Simulation summary

DFT-r2SCAN predicts that La2In5Ge (Pbam) has an unscreened Drude ħω_p of 4.58 eV, a minimum Drude plasma frequency over polarization directions of 4.52 eV, a lowest plasmon frequency of 12.30 eV, a −ε′/ε″ (633 nm) of 0.83, a percentage of solar radiation absorbed by an opaque slab of 27 % and a T_vis of a 10 nm film of 22 %.

DFT-r2SCAN gives CaPd₆Bi₄ (#187) an unscreened Drude ħω_p of 4.02 eV, a minimum Drude plasma frequency over polarization directions of 3.70 eV, a lowest plasmon frequency of 11.15 eV, a −ε′/ε″ (633 nm) of 0.44, a percentage of solar radiation absorbed by an opaque slab of 38 % and a T_vis of a 10 nm film of 36 %.

DFT-r2SCAN gives MgAg₆Ge (#123) an unscreened Drude ħω_p of 6.81 eV, a minimum Drude plasma frequency over polarization directions of 6.60 eV, a −ε′/ε″ (633 nm) of 1.9, a percentage of solar radiation absorbed by an opaque slab of 22 %, a T_vis of a 10 nm film of 37 % and a width of the energy range where the principal components of Re ε differ in sign of 0.00 eV.

DFT-r2SCAN gives Mg₈PdSi₂ (#12) an unscreened Drude ħω_p of 3.66 eV, a minimum Drude plasma frequency over polarization directions of 3.14 eV, a lowest plasmon frequency of 12.85 eV, a −ε′/ε″ (633 nm) of 0.02, a percentage of solar radiation absorbed by an opaque slab of 37 % and a T_vis of a 10 nm film of 15 %.